Simulation summary

amorphous InGaZnO₄, Zn atom (neighbours O at 1.96, 2.00, 2.01 and 2.07 Å; nearest metal In at 2.95 Å; 2.26 Å from the defect) at an O vacancy holding one H (charge 0; as H on metal; the missing O was bonded to 2 In, 1 Ga and 1 Zn; nearest metals Ga at 2.1 Å, In at 2.2 Å, Zn at 2.3 Å, In at 2.3 Å and Zn at 3.3 Å)
functional: DFT (r2SCAN)
remark: not checked against measurements; a learned potential made the glass; the structure isn't a minimum in HSE06; it may ionize in a larger cell; the isotropic part lacks core polarization; this form is never the stable one in HSE06
isotropic ⁶⁷Zn hyperfine coupling constant: 22.1 MHz
smallest-magnitude ⁶⁷Zn A-tensor principal component: 18.7 MHz
⁶⁷Zn hyperfine principal value (intermediate in magnitude): 19.5 MHz
⁶⁷Zn HFC tensor principal value of greatest magnitude: 28.0 MHz

amorphous In-Ga-Zn oxide (In:Ga:Zn = 5:1:6), Zn atom (neighbours O at 1.97, 2.02, 2.02 and 2.05 Å; H at 1.78 Å; nearest metal Zn at 2.76 Å; 1.78 Å from the defect) at interstitial H (charge 0; as H on metal; nearest metals Zn at 1.8 Å, Zn at 1.9 Å, In at 2.1 Å, Zn at 2.1 Å and In at 3.2 Å)
functional: DFT (r2SCAN)
remark: a learned potential made the glass; the structure isn't a minimum in HSE06; the isotropic part lacks core polarization; this form is never the stable one in HSE06
isotropic ⁶⁷Zn hyperfine coupling constant: -26.6 MHz
smallest-magnitude ⁶⁷Zn A-tensor principal component: -12.7 MHz
⁶⁷Zn hyperfine principal value (intermediate in magnitude): -30.4 MHz
⁶⁷Zn HFC tensor principal value of greatest magnitude: -36.5 MHz

amorphous In-Ga-Zn-O (In:Ga:Zn = 1:3:6), Zn atom (neighbours O at 1.87, 1.92 and 1.95 Å; nearest metal Zn at 2.86 Å; 2.2 Å from the defect) at an O vacancy (charge +1; the missing O was bonded to 1 Ga and 3 Zn; nearest metals Zn at 1.7 Å, Zn at 1.9 Å, Zn at 2.2 Å, Zn at 2.9 Å and Ga at 2.9 Å)
functional: HSE06 on r2SCAN geometries
remark: not checked against measurements; a learned potential made the glass; the isotropic part lacks core polarization; this form is never the stable one in HSE06
isotropic ⁶⁷Zn hyperfine coupling constant: 92.0 MHz
smallest-magnitude ⁶⁷Zn A-tensor principal component: 82.0 MHz
⁶⁷Zn hyperfine principal value (intermediate in magnitude): 85.0 MHz
⁶⁷Zn HFC tensor principal value of greatest magnitude: 108 MHz

amorphous In-Ga-Zn-O (In:Ga:Zn = 1:1:4), Zn atom (neighbours O at 1.91, 1.98, 2.29 and 2.30 Å; H at 1.78 Å; nearest metal Ga at 2.87 Å; 1.78 Å from the defect) at an O vacancy holding one H (charge 0; as H on metal; the missing O was bonded to 1 Ga and 2 Zn; nearest metals Ga at 1.8 Å, Zn at 1.9 Å, Zn at 2.1 Å, Zn at 3.2 Å and Zn at 3.2 Å)
functional: DFT (r2SCAN)
remark: not checked against measurements; a learned potential made the glass; the isotropic part lacks core polarization; this form is never the stable one in HSE06
isotropic ⁶⁷Zn hyperfine coupling constant: 14.7 MHz
smallest-magnitude ⁶⁷Zn A-tensor principal component: 12.2 MHz
⁶⁷Zn hyperfine principal value (intermediate in magnitude): 13.7 MHz
⁶⁷Zn HFC tensor principal value of greatest magnitude: 18.3 MHz

amorphous Ga-Zn oxide (Ga:Zn = 1:5), Zn atom (neighbours O at 1.94, 1.95, 1.98 and 2.02 Å; nearest metal Zn at 2.90 Å; 4.73 Å from the defect) at an O vacancy holding one H (charge 0; as H on metal; the missing O was bonded to 1 Ga and 3 Zn; nearest metals Ga at 1.6 Å, Zn at 2.0 Å, Zn at 2.1 Å, Zn at 2.8 Å and Ga at 3.2 Å)
functional: LAK on r2SCAN geometries
remark: not checked against measurements; a learned potential made the glass; the isotropic part lacks core polarization; this form is never the stable one in HSE06
isotropic ⁶⁷Zn hyperfine coupling constant: 7.8 MHz
smallest-magnitude ⁶⁷Zn A-tensor principal component: 7.2 MHz
⁶⁷Zn hyperfine principal value (intermediate in magnitude): 7.3 MHz
⁶⁷Zn HFC tensor principal value of greatest magnitude: 8.7 MHz

amorphous In-Ga-Zn-O (In:Ga:Zn = 1:1:2), Zn atom (neighbours O at 1.91, 1.94, 1.97 and 2.05 Å; nearest metal Zn at 3.20 Å; 2.34 Å from the defect) at interstitial H (charge 0; as H on metal; nearest metals Zn at 1.7 Å, Ga at 2.0 Å, Zn at 2.3 Å, Ga at 2.5 Å and Ga at 3.4 Å)
functional: DFT (r2SCAN)
remark: a learned potential made the glass; the structure isn't a minimum in HSE06; the isotropic part lacks core polarization; this form is never the stable one in HSE06
isotropic ⁶⁷Zn hyperfine coupling constant: -11.0 MHz
smallest-magnitude ⁶⁷Zn A-tensor principal component: -10.5 MHz
⁶⁷Zn hyperfine principal value (intermediate in magnitude): -10.7 MHz
⁶⁷Zn HFC tensor principal value of greatest magnitude: -11.8 MHz

amorphous In-Zn oxide (In:Zn = 1:3), Zn atom (neighbours O at 1.92, 1.93 and 2.03 Å; H at 1.61 Å; nearest metal Zn at 2.64 Å; 1.61 Å from the defect) at an O vacancy holding two H (charge +1; as two H on metals; the missing O was bonded to 2 In and 2 Zn; nearest metals Zn at 1.8 Å, Zn at 2.4 Å, In at 2.5 Å, In at 2.6 Å and Zn at 2.7 Å)
functional: HSE06 on r2SCAN geometries
remark: a learned potential made the glass; the structure isn't a minimum in HSE06; the isotropic part lacks core polarization; this form is never the stable one in HSE06
isotropic ⁶⁷Zn hyperfine coupling constant: 25.0 MHz
smallest-magnitude ⁶⁷Zn A-tensor principal component: 21.2 MHz
⁶⁷Zn hyperfine principal value (intermediate in magnitude): 22.7 MHz
⁶⁷Zn HFC tensor principal value of greatest magnitude: 31.2 MHz

amorphous In-Ga-Zn-O (In:Ga:Zn = 1:4:1), Zn atom (neighbours O at 1.95, 2.01, 2.05 and 2.26 Å; nearest metal Ga at 2.81 Å; 1.78 Å from the defect) at an O vacancy (charge +1; the missing O was bonded to 2 Ga and 1 Zn; nearest metals Zn at 1.8 Å, Ga at 1.8 Å, Ga at 2.3 Å, Zn at 3.5 Å and In at 3.6 Å)
functional: DFT (r2SCAN)
remark: not checked against measurements; a learned potential made the glass; the isotropic part lacks core polarization; this form is never the stable one in HSE06
isotropic ⁶⁷Zn hyperfine coupling constant: 146 MHz
smallest-magnitude ⁶⁷Zn A-tensor principal component: 136 MHz
⁶⁷Zn hyperfine principal value (intermediate in magnitude): 137 MHz
⁶⁷Zn HFC tensor principal value of greatest magnitude: 165 MHz

amorphous In-Zn oxide (In:Zn = 1:2), Zn atom (neighbours O at 1.93, 1.97 and 1.99 Å; nearest metal Zn at 2.85 Å; 1.74 Å from the defect) with the most spin in its sphere at an O vacancy (charge +1; the missing O was bonded to 2 In and 1 Zn; nearest metals Zn at 1.7 Å, In at 2.1 Å, In at 2.1 Å, Zn at 2.9 Å and Zn at 3.2 Å)
functional: LAK on r2SCAN geometries
remark: not checked against measurements; a learned potential made the glass; the isotropic part lacks core polarization; this form is never the stable one in HSE06
isotropic ⁶⁷Zn hyperfine coupling constant: 159 MHz
smallest-magnitude ⁶⁷Zn A-tensor principal component: 150 MHz
⁶⁷Zn hyperfine principal value (intermediate in magnitude): 151 MHz
⁶⁷Zn HFC tensor principal value of greatest magnitude: 176 MHz

amorphous oxide of Ga and Zn in the atomic ratio 5:1, Zn atom (neighbours O at 1.90, 1.93, 2.00 and 2.09 Å; nearest metal Ga at 2.85 Å; 5.06 Å from the defect) at an O vacancy (charge +1; the missing O was bonded to 2 Ga and 1 Zn; nearest metals Ga at 1.7 Å, Ga at 2.5 Å, Zn at 2.8 Å, Ga at 3.4 Å and Ga at 3.6 Å)
functional: DFT (r2SCAN)
remark: not checked against measurements; a learned potential made the glass; it may ionize in a larger cell; the isotropic part lacks core polarization; this form is never the stable one in HSE06
isotropic ⁶⁷Zn hyperfine coupling constant: 24.6 MHz
smallest-magnitude ⁶⁷Zn A-tensor principal component: 24.0 MHz
⁶⁷Zn hyperfine principal value (intermediate in magnitude): 24.3 MHz
⁶⁷Zn HFC tensor principal value of greatest magnitude: 25.6 MHz

amorphous oxide of In and Zn in the atomic ratio 1:1, Zn atom (neighbours O at 1.92, 1.97, 2.00 and 2.18 Å; H at 1.72 Å; nearest metal Zn at 2.95 Å; 1.72 Å from the defect) at interstitial H (charge 0; as H on metal; nearest metals Zn at 1.7 Å, Zn at 1.8 Å, In at 2.4 Å, Zn at 3.2 Å and In at 3.3 Å)
functional: HSE06 on r2SCAN geometries
remark: a learned potential made the glass; the structure isn't a minimum in HSE06; the isotropic part lacks core polarization; this form is never the stable one in HSE06
isotropic ⁶⁷Zn hyperfine coupling constant: -49.9 MHz
smallest-magnitude ⁶⁷Zn A-tensor principal component: -37.8 MHz
⁶⁷Zn hyperfine principal value (intermediate in magnitude): -45.2 MHz
⁶⁷Zn HFC tensor principal value of greatest magnitude: -66.6 MHz

amorphous oxide of Ga and Zn in the atomic ratio 1:2, Zn atom (neighbours O at 1.91, 1.95, 2.20 and 2.27 Å; nearest metal Zn at 3.15 Å; 2.1 Å from the defect) at an O vacancy (charge +1; the missing O was bonded to 4 Zn; nearest metals Zn at 1.7 Å, Zn at 2.1 Å, Zn at 2.1 Å, Zn at 2.6 Å and Zn at 3.2 Å)
functional: LAK on r2SCAN geometries
remark: not checked against measurements; a learned potential made the glass; the isotropic part lacks core polarization; this form is never the stable one in HSE06
isotropic ⁶⁷Zn hyperfine coupling constant: 113 MHz
smallest-magnitude ⁶⁷Zn A-tensor principal component: 108 MHz
⁶⁷Zn hyperfine principal value (intermediate in magnitude): 109 MHz
⁶⁷Zn HFC tensor principal value of greatest magnitude: 123 MHz

amorphous Ga-Zn oxide (Ga:Zn = 1:1), Zn atom (neighbours O at 1.95, 1.99 and 2.05 Å; nearest metal Ga at 2.67 Å; 1.63 Å from the defect) with the most spin in its sphere at an O vacancy (charge +1; the missing O was bonded to 1 Ga and 2 Zn; nearest metals Ga at 1.6 Å, Zn at 1.6 Å, Zn at 2.5 Å, Ga at 3.3 Å and Ga at 3.3 Å)
functional: HSE06 on r2SCAN geometries
remark: not checked against measurements; a learned potential made the glass; the isotropic part lacks core polarization; this form is never the stable one in HSE06
isotropic ⁶⁷Zn hyperfine coupling constant: 381 MHz
smallest-magnitude ⁶⁷Zn A-tensor principal component: 369 MHz
⁶⁷Zn hyperfine principal value (intermediate in magnitude): 370 MHz
⁶⁷Zn HFC tensor principal value of greatest magnitude: 405 MHz

amorphous In-Ga-Zn-O (In:Ga:Zn = 5:1:3), Zn atom (neighbours O at 1.91, 1.98, 1.99 and 2.32 Å; nearest metal Ga at 2.91 Å; 4.74 Å from the defect) at an O vacancy holding one H (charge 0; as H on metal; the missing O was bonded to 2 In, 1 Ga and 1 Zn; nearest metals In at 2.0 Å, In at 2.0 Å, In at 2.6 Å, In at 3.3 Å and Ga at 3.5 Å)
functional: LAK on r2SCAN geometries
remark: not checked against measurements; a learned potential made the glass; the structure isn't a minimum in HSE06; it may ionize in a larger cell; the isotropic part lacks core polarization; this form is never the stable one in HSE06
isotropic ⁶⁷Zn hyperfine coupling constant: 38.1 MHz
smallest-magnitude ⁶⁷Zn A-tensor principal component: 37.5 MHz
⁶⁷Zn hyperfine principal value (intermediate in magnitude): 37.5 MHz
⁶⁷Zn HFC tensor principal value of greatest magnitude: 39.3 MHz

amorphous oxide of In and Zn in the atomic ratio 5:1, Zn atom (neighbours O at 1.98, 2.03, 2.03 and 2.09 Å; H at 1.85 Å; nearest metal Zn at 2.98 Å; 1.85 Å from the defect) at interstitial H (charge 0; as H on metal; nearest metals Zn at 1.9 Å, Zn at 2.8 Å, Zn at 3.0 Å, In at 3.0 Å and In at 3.1 Å)
functional: HSE06 on r2SCAN geometries
remark: a learned potential made the glass; the isotropic part lacks core polarization; this form is never the stable one in HSE06
isotropic ⁶⁷Zn hyperfine coupling constant: -36.8 MHz
smallest-magnitude ⁶⁷Zn A-tensor principal component: -27.7 MHz
⁶⁷Zn hyperfine principal value (intermediate in magnitude): -36.2 MHz
⁶⁷Zn HFC tensor principal value of greatest magnitude: -46.5 MHz

amorphous In-Ga-Zn-O (In:Ga:Zn = 2:3:1), Zn atom (neighbours O at 1.95, 2.00, 2.01 and 2.03 Å; nearest metal Zn at 2.71 Å; 4.12 Å from the defect) at an O vacancy (charge +1; the missing O was bonded to 1 In and 2 Ga; nearest metals Ga at 1.8 Å, In at 2.1 Å, Ga at 2.6 Å, Ga at 3.4 Å and Ga at 3.7 Å)
functional: LAK on r2SCAN geometries
remark: not checked against measurements; a learned potential made the glass; the isotropic part lacks core polarization; this form is never the stable one in HSE06
isotropic ⁶⁷Zn hyperfine coupling constant: 11.4 MHz
smallest-magnitude ⁶⁷Zn A-tensor principal component: 11.1 MHz
⁶⁷Zn hyperfine principal value (intermediate in magnitude): 11.1 MHz
⁶⁷Zn HFC tensor principal value of greatest magnitude: 12.0 MHz

amorphous In-Ga-Zn-O (In:Ga:Zn = 1:2:1), Zn atom (neighbours O at 1.92, 1.94, 1.97 and 2.02 Å; nearest metal Zn at 2.93 Å; 4.67 Å from the defect) at an O vacancy (charge +1; the missing O was bonded to 3 Ga; nearest metals Ga at 1.7 Å, Ga at 2.7 Å, Ga at 3.2 Å, Zn at 3.3 Å and Zn at 3.4 Å)
functional: HSE06 on r2SCAN geometries
remark: not checked against measurements; a learned potential made the glass; the isotropic part lacks core polarization; this form is never the stable one in HSE06
isotropic ⁶⁷Zn hyperfine coupling constant: 14.6 MHz
smallest-magnitude ⁶⁷Zn A-tensor principal component: 14.0 MHz
⁶⁷Zn hyperfine principal value (intermediate in magnitude): 14.1 MHz
⁶⁷Zn HFC tensor principal value of greatest magnitude: 15.7 MHz

amorphous oxide of Ga and Zn in the atomic ratio 2:1, Zn atom (neighbours O at 1.89, 1.94 and 1.98 Å; nearest metal Ga at 2.80 Å; 1.93 Å from the defect) at an O vacancy (charge +1; the missing O was bonded to 2 Ga and 1 Zn; nearest metals Zn at 1.9 Å, Ga at 2.1 Å, Ga at 2.3 Å, Ga at 3.5 Å and Zn at 3.8 Å)
functional: LAK on r2SCAN geometries
remark: not checked against measurements; a learned potential made the glass; the isotropic part lacks core polarization; this form is never the stable one in HSE06
isotropic ⁶⁷Zn hyperfine coupling constant: 113 MHz
smallest-magnitude ⁶⁷Zn A-tensor principal component: 100 MHz
⁶⁷Zn hyperfine principal value (intermediate in magnitude): 105 MHz
⁶⁷Zn HFC tensor principal value of greatest magnitude: 132 MHz

amorphous In-Ga-Zn-O (In:Ga:Zn = 4:2:3), Zn atom (neighbours O at 1.87, 1.93, 2.01 and 2.03 Å; nearest metal Zn at 2.97 Å; 4.43 Å from the defect) at an O vacancy (charge +1; the missing O was bonded to 1 In, 1 Ga and 1 Zn; nearest metals Ga at 1.7 Å, In at 2.3 Å, Zn at 2.4 Å, In at 2.9 Å and Zn at 3.2 Å)
functional: DFT (r2SCAN)
remark: not checked against measurements; a learned potential made the glass; it may ionize in a larger cell; the isotropic part lacks core polarization; this form is never the stable one in HSE06
isotropic ⁶⁷Zn hyperfine coupling constant: 12.0 MHz
smallest-magnitude ⁶⁷Zn A-tensor principal component: 11.2 MHz
⁶⁷Zn hyperfine principal value (intermediate in magnitude): 11.3 MHz
⁶⁷Zn HFC tensor principal value of greatest magnitude: 13.4 MHz